Calculated properties

Compound	Space group	System	Method	Remark	Result
antiperovskite Gd3AlC	-	-1.2% equibiaxial strain in (001)	hybrid DFT (HSE06)	without LO-TO splitting	highest-frequency Γ mode without LO–TO splitting 284 cm-1
Li1 Lu1 Te2	R-3m	-	PET-MAD-S 1.6 (machine-learned potential)	without LO-TO splitting	highest-frequency Γ mode without LO–TO splitting 196 cm-1
As2 Cu2 K3 Na1	Pm	-	r²SCAN+D3(BJ)	-	effective mass of electrons 0.34 mₑ
YScAlN3	P3m1	-0.8% uniaxial strain along [1-100]	DFT (PBEsol)	without LO-TO splitting	highest-frequency Γ mode without LO–TO splitting 663 cm-1
Be1 Hg3 Te4	P3m1	-	DFT (PBEsol)	-	bulk modulus B0 44 GPa
B2 PdIn	-	-	LDA+SOC	without LO-TO splitting	highest-frequency Γ mode without LO–TO splitting 151 cm-1
C1 Hf1 Sn1 Zr1	P6_3mc	-	DFT (PBEsol)	-	mean atomic volume 17.3 Å^3/atom
Au1 Cr1 S2	R-3m	+1% equibiaxial strain in (10-10)	r²SCAN+rVV10	-	calculated band gap 1.11 eV
Al2 Pt3 Rh1 Y2	P3m1	-	hybrid DFT (HSE06)	-	N(E) within ~0.2 eV of EF 0.457 states/eV per atom
Bi1 Ga1 O2 S1	P4mm	-	BEEF-vdW	-	mean atomic volume 16.9 Å^3/atom
La1 O1 P1 Zn1	P4/nmm	-	AM05	-	mean atomic volume 17.6 Å^3/atom
alpha-cristobalite GeO2	P41212	-1.5% biaxial strain in the (100) plane, other dimensions held	DFT (r2SCAN)	-	energy difference ΔE with respect to the unstrained lattice 1.177 meV/atom; average of the two in-plane principal stresses (tension taken as positive) -0.880 GPa
3R-MoSe2	R3m	+2.4% biaxial strain in (0001), no Poisson relaxation	r²SCAN+D3(BJ)	-	average nearest-neighbor distance 2.546 Å; minimum first-shell distance around Mo 2.545 Å; longest Mo bond length in the first coordination shell 2.546 Å
ZrPtSi2	R-3m	-	PET-OMat-S (machine-learned potential)	-	heat of formation -0.69 eV atom⁻¹
Al3 As2 Sb1	P3m1	-	PBEsol on HSE06 bands with spin–orbit coupling	-	isotropic average of the electron mobility at T = 300 K 381.6 cm2/V·s; electron mobility perpendicular to the c axis at 300 K 387.8 cm2/V·s; 300 K electron mobility along the crystallographic c-axis 369.1 cm2/V·s; isotropically averaged hole mobility (T = 300 K) 307.4 cm2/V·s; hole mobility in the ab plane at 300 K 448.7 cm2/V·s; hole mobility parallel to c at T = 300 K 24.59 cm2/V·s
Cs3 K3 S2 Se3 Te1	R3	-	HISS	-	effective mass of electrons 0.41 mₑ
Mo2 Nb1 W1	F-43m	-	mBEEF	-	mean atomic volume 15.8 Å^3/atom
Al1 Cu1 Ni1 Ti1	F-43m	-	DFT (r2SCAN)	-	lattice constant a 5.911 Å; density 6.338 g/cc; average nearest-neighbor distance 2.560 Å
As4 Cd1 In2 Sn1	I-42m	-	DFT (r2SCAN)	without LO-TO splitting	highest-frequency Γ mode without LO–TO splitting 225 cm-1
Al1 Cs1 F4	P4/mmm	-	DD-PBE0	-	calculated band gap 12.74 eV
ZrNbSi2O7	C2	-	CHGNet 0.3.0 (machine-learned potential)	-	mean atomic volume 12.3 Å^3/atom
MoVC	I-42d	-	PET-MAD-S 1.6 (machine-learned potential)	-	heat of formation -0.32 eV atom⁻¹
Ga2Al3P5	R3m	-	DFT (PBEsol)	without LO-TO splitting	highest-frequency Γ mode without LO–TO splitting 461 cm-1
Bi1 In1 O3	R3c	-	GW (G₀W₀@r²SCAN)	-	calculated direct band gap 4.431 eV
Be1 Hg1 Mg1 S3	Imm2	-3% equibiaxial strain in (001)	DFT (r2SCAN)	without LO-TO splitting	highest-frequency Γ mode without LO–TO splitting 558 cm-1
GeSiC2	R3m	-0.5% uniaxial strain along [0001]	DFT (r2SCAN)	-	mean strain normal to the load axis 0.040 %
Ir1 Mg1 Ta1 Zn1	F-43m	-	DFT (PBEsol)	-	lowest optical-branch frequency at the BZ center (negative for an imaginary mode) 113.2 cm-1
Na2 Sb1 Te4 Y1	P2/m	-	MS-B86bl	doubtful	effective mass of electrons 0.19 mₑ
Pt7 Zr1	Fm-3m	-	DFT (r2SCAN)	-	N(E) within ~0.2 eV of EF 0.944 states/eV per atom
MgPtPd2	P4/mmm	-	DFT (r2SCAN)	without LO-TO splitting	highest-frequency Γ mode without LO–TO splitting 259 cm-1
At4 Cd1 Zn1	P222_1	-	hybrid DFT (HSE06)	-	calculated band gap 2.67 eV
Sc1 Ta3 Zr2	P-62m	-	hybrid DFT (HSE06)	-	N(E) within ~0.2 eV of EF 0.896 states/eV per atom